Calculated properties

HNEtMe adsorbed on bare Cu(111), coverage 1.14 per nm², intact by rev-vdW-DF2 (remark: the same calculation in r2SCAN+rVV10 missed its lab check) => adsorption energy, negative when adsorption is favourable -0.88 eV
reaction (Cp)* → CHCHCHCHCH* on Rh(111) precovered with 9.9 O per nm², supercell area of 1.01 nm² by harmonic transition-state theory on rev-vdW-DF2 (remark: this method missed its lab check on clean surfaces' barriers; the layer rearranges into a higher form than its reference, and a lower one may exist; the search may have missed a lower arrangement of the layer) => log10 k_f(200 °C) in s⁻¹ -4.3, log10 k_f(300 °C) in s⁻¹ -1.3, log10 k_f(400 °C) in s⁻¹ 0.9, common logarithm of the rate constant of the back reaction in s⁻¹ at 300 °C 11.3
hydrogenated amorphous silicon carbonitride (a-SiCN:H, 39 at.% H, Si36N22C28H54 cell), reaction Si-H + NH3 → Si-NH2 + H2 of one molecule with one Si-H bond, one site selected as typical, initial bond length 1.49 Å, attacked Si linked to 1 H and 3 C, leaving-group H to 1 Si by r2SCAN+rVV10 (remark: this method missed its lab check on reaction energies; the glass is a bond-switching model) => free energy change of the reaction at 25 °C with the by-product evolved as gas and every gaseous species at 1 bar -0.53 eV, free energy change of the reaction at 400 °C with the by-product evolved as gas and every gaseous species at 1 bar -0.46 eV, free energy change of the reaction at 900 °C with the by-product evolved as gas and every gaseous species at 1 bar -0.42 eV
clean TiN(100) slab, O atom (bonded to C, and to Ti of the surface; O-C 1.18 Å, O-surface Ti 2.25 Å; one of 2 alike) of intact adsorbed tricarbonyl(1,3-cyclohexadiene)ruthenium, coverage 0.86 × 10¹⁴ cm⁻² by r2SCAN+rVV10 => height relative to the topmost heavy atom of the surface before adsorption 2.1 angstrom
ion-pair process e⁻ + SnCl3(OCH2CF3)(g) → SnCl3⁻(g) + OCH2CF3⁺(g, rearranged) + e⁻ by B2GP-PLYP-D3(BJ)//ωB97X-D3(BJ) (remark: not checked against measurements) => thermodynamic threshold (T = 0 K) 6.86 eV
gaseous SiCl3(O2CH) by PBE0-D3(BJ) => magnitude of the dipole moment 1.60 D, ε_HOMO -8.99 eV, computed HOMO–LUMO gap 8.02 eV, zero-point vibrational correction 79.1 kJ mol⁻¹, absolute entropy at 298 K (standard state) 389 J/(mol K), harmonic IR peak position of the most intense band 1183 cm-1
removal of CO from gaseous RuH2(CO)3 to leave RuH2(CO)2 by CCSD(T)//ωB97X-D3(BJ) (remark: not checked against measurements) => 0 K bond dissociation energy 1.55 eV
gaseous SbFCl⁻, singlet, anion of: chlorofluoroantimony by B2GP-PLYP-D3(BJ)//ωB97X-D3(BJ) (remark: a ground state's spin is unsure) => electronic energy difference (triplet minus singlet) 0.06 eV
Si(111), with one H on each top Si atom, after adsorbing 1.7 HF per nm², 1.15 nm² cell by r2SCAN+rVV10 (remark: a rebuilt layer, which a real surface needn't reach) => mean QTAIM (Bader) atomic charge of added F bonded to 1 Si -0.87 e, mean bonded F-Si interatomic distance, added F attached to 1 Si 1.593 angstrom
reaction Mo(N(CH3)2)* + H* → Mo* + HN(CH3)2* on Si-terminated tetragonal MoSi2(112) by r2SCAN+rVV10//rev-vdW-DF2 (remark: the same calculation in rev-vdW-DF2 missed its lab check; the saddle is only one stage's, and another may be higher; DFT didn't follow the whole path) => activation energy E_a (reference: reactants adsorbed separately) 1.63 eV
surface reaction SiH4_ads + I_ads → SiH3_ads + HI_ads on Si-terminated NbSi2(10-12) by rev-vdW-DF2 (remark: not checked against measurements) => ΔE_rxn (species adsorbed separately) 1.25 eV
elementary step AlH3F* + * → AlH2F* + H* on Al3Ti(110) with Al termination by RPBE//rev-vdW-DF2 => transition-state energy relative to the adsorbed reactant 0.01 eV
aqueous [Zn(HO2)(H2O)5]⁺, octahedral, singlet, ligand bound by 1 O, protonated at O; ligand, in any protonation state: peroxide by ωB97M-V/SMD//B3LYP-D4 with no outer waters => ε_HOMO -9.306 eV, LUMO level (possibly a diffuse orbital) 0.501 eV, continuum solvation energy -355.2 kJ mol⁻¹, dipole moment about the center of mass 7.59 D
amorphous SiO2 with 4.1 OH per nm², tricarbonyl(trimethylenemethane)ruthenium adsorbed on a full inhibitor layer of (tert-butyl)(dimethylamino)dimethylsilane (bound by SiMe2(tBu)(NMe2) + H* → SiC6H15* + C2H7N; 2.1 per nm²), less one molecule per cell,, 1.45 nm² cell by optB88-vdW//r2SCAN+rVV10 (remark: not checked against measurements; one patch of a glass that a learned potential made; the slab has a lower form) => molecular adsorption energy, E(surface + molecule) − E(surface) − E(molecule) -0.88 eV
near-interface oxygen vacancy in a-ZrO2/a-Al2O3, 1.9 Å into the amorphous Al2O3 from interface 1, total charge +1, reaction: H in the O vacancy → the vacancy + H on a nearby anion by r2SCAN (remark: one path at one site in one model; the reactants have a lower arrangement; not checked against measurements) => forward activation energy 2.20 eV
gaseous P(OH), name: hydroxophosphorus by PBE0-D3(BJ)//ωB97X-D3(BJ) (remark: not checked against measurements) => vertical ionisation energy (VIE) 8.76 eV, adiabatic ionisation potential (AIP) 8.54 eV, vertical electron affinity 0.41 eV, adiabatic electron affinity E_ea 0.53 eV, anion VDE 0.66 eV
rutile TiO2 with 1 Si for Ti in 8 formula units, (110) film clamped to the lattice of SnO2, space group P1, the ideal rutile cell's axes a ≤ b by LDA (remark: not checked against measurements; for one orientation of the dopants; the cell is polar, so this may be a frozen ferroelectric's response; undoped rutile TiO2 comes out much too soft; includes local shifts around the defects) => P_ionic from formal oxidation states 13.6 μC/cm²
one Al atom on free-standing monolayer 1H-MoS2 with two S vacancies, one in each face and as close as they can be, at 2% biaxial tension by rev-vdW-DF2 on r2SCAN+rVV10 geometries (remark: not checked against measurements; a trap on the path costs more to leave) => through-sheet diffusion barrier from where the atom lands 1.75 eV
gaseous AlH(NMe2), name: (dimethylamido)hydridoaluminium by binary-encounter-Bethe (BEB) theory on Hartree-Fock orbitals with an ωB97M-V threshold (remark: not checked against measurements) => peak electron-impact total ionization cross section (TICS) 11.5 Å², peak position of the electron-impact ionization cross section 67 eV
HfZrO4 [Pc, No. 7], N in an interstitial position (N_i), polar orthorhombic phase, Hf and Zr in alternate (001) planes, charge 0, spin 1/2, about C1 symmetry, nucleus: O with 2 Zr at 2.10 to 2.37 Å and 2 Hf at 2.13 to 2.21 Å, 2.64 Å from the atom with the most spin by r2SCAN on HSE06 geometries (remark: in a test radical the isotropic part was over 25% off the all-electron value) => ¹⁷O isotropic hyperfine coupling constant -11.3 MHz, ¹⁷O dipolar hyperfine coupling T (A∥ = a_iso + 2T) -3.35 MHz
w-GaN:Sc with Sc at 41.7% of cation sites, (0001)-oriented film at +3% biaxial strain, single Ga28Sc20N48 special quasirandom structure by r2SCAN+rVV10 (remark: not checked against measurements) => static dielectric constant perpendicular to c at fixed strain 11.62, c-axis static dielectric constant, strain-clamped 17.65
gaseous SiCl(SH), name: chloro(sulfanyl)silicon by ωB97X-D3(BJ) => harmonic vibrational frequency of mode 1 of 6 (ascending order) 189 cm-1, harmonic vibrational frequency of mode 2 of 6 (ascending order) 410 cm-1, harmonic vibrational frequency of mode 3 of 6 (ascending order) 520 cm-1, harmonic vibrational frequency of mode 4 of 6 (ascending order) 533 cm-1, harmonic vibrational frequency of mode 5 of 6 (ascending order) 777 cm-1, harmonic vibrational frequency of mode 6 of 6 (ascending order) 2739 cm-1
a-Al2O3 with a surface OH coverage of 7.2 per nm², MoO2Cl2 adsorbed on a full inhibitor layer of pyrrole (bound by pyrrole + OH* → C4H4N* + H2O; 2.7 per nm²), 10 Pa gas pressure, 1.11 nm² cell by transition-state theory on r2SCAN+rVV10 (remark: not checked against measurements; one patch of a glass that a learned potential made; the slab has a lower form; with estimated vibrations) => lg θ_eq for molecular adsorption at 400 °C, with no reactions considered -5.6
isolated Ne⁰–Y⁰ atom pair, lowest-lying state found, central collision (b = 0), energy in the centre-of-mass frame by scalar-relativistic LDA (remark: not checked against measurements) => r_min at 1000 eV 0.4634 angstrom, r_min at 3000 eV 0.3028 angstrom